With DD-PBE0 on HSE06 geometries, we obtain for a nitrogen atom occupying an oxygen lattice site adjacent to a nitrogen atom occupying an oxygen lattice site (NO–NO) in B4 ZnO (charge -1, spin 1/2, about Cs symmetry, nucleus: Zn with 1 N at 1.93 Å and 3 O at 2.00 to 2.02 Å, 1.93 Å from the atom with the most spin) a quadrupole coupling eQVzz/h of ⁶⁷Zn of -19.4 MHz and a net spin on the atom (in its Voronoi cell) of 0.001 electrons.
With DD-r²SCAN, we obtain for a platinum atom occupying a gallium lattice site (PtGa) in alpha-GaN (in its lowest form at each charge) (remark: not checked against measurements) a lowest principal value of the elastic dipole (positive if it expands the crystal) (charge 0) of 7.6 eV, a middle principal value of the elastic dipole (positive if it expands the crystal) (charge 0) of 7.6 eV and a highest principal value of the elastic dipole (positive if it expands the crystal) (charge 0) of 8.8 eV.
With ωB97M-V/SMD//B3LYP-D4 with no outer waters, we obtain for the aqueous complexation of [Zr(O2)(OH)2(H2O)2] by H2O2 to produce [Zr(O2)2(H2O)4] (ligand, in any protonation state: peroxide) (remark: not checked against measurements, and ωB97M-V/SMD's mean absolute error on binding constants is 8.1 log units) a log10 of the equilibrium constant at 25 °C of 1.4 and a standard Gibbs energy of reaction at 25 °C of -7.8 kJ/mol.
Calculations on MoO2Cl2 adsorbed on a full inhibitor layer of aniline (bound by aniline + OH* → C6H6N* + H2O; 3.9 per nm²) on amorphous Ta2O5 with 4.7 OH per nm² (1.27 nm² cell) with optB88-vdW//r²SCAN+rVV10 (remark: not checked against measurements; one patch of a glass that a learned potential made; the slab has a lower form) yield a molecular adsorption energy (negative if bound) of -0.61 eV.
With r²SCAN+rVV10, we obtain for a shorted capacitor of polar (Pca21) HfO2 (001) between Ni-ended NiSi2(001) electrodes (8 cation planes thick, fluorite-type NiSi2 strained to fit the film, abrupt single-domain model, polarization counted from cubic fluorite) (remark: this method missed its lab check; the electrode is strained by up to 6.7%; includes any change in the interface's bonding) a change in the electron barrier on polarization switching (pointing away from the electrode minus toward it) of -0.11 eV, a change in the electron barrier on polarization switching (pointing away from the electrode minus toward it, scaled to a thick film) of -0.10 eV and an effective screening length of -0.008 Å.
With optB88-vdW//rev-vdW-DF2, we obtain for CHCC_ads on ruthenium (0001) (remark: the same calculation in rev-vdW-DF2 missed its lab check) a formation energy (against CH4(g) and H2(g)) of 3.72 eV.
Calculations on the gas-phase dissociative electron attachment e⁻ + 2-C5F8 → C2F5 + CF3CC⁻ (parent molecule: octafluoro-2-pentyne) with PBE0-D3(BJ)//ωB97X-D3(BJ) (remark: not checked against measurements) yield a thermochemical threshold energy at 0 K of 1.20 eV.
With PBE0-D3(BJ) on r²SCAN+rVV10 geometries, we obtain for the reaction Si-O + HCl → Si-Cl + H-O of one molecule with one Si-O bond in PSG with a 1:8 P:Si atomic ratio (modeled as Si32P4O74) (at one 1.63 Å bond picked for a low transition state, with the attacked Si bonded to 4 O, and the leaving O to 2 Si at an angle of 137° to the bond) (remark: the glass is a bond-switching model) a computed gap of the cell at Γ (before the molecule comes) of 7.79 eV, a computed gap of the cell at Γ (with the molecule beside it, before it reacts) of 7.80 eV and a computed gap of the cell at Γ (in the product) of 7.62 eV.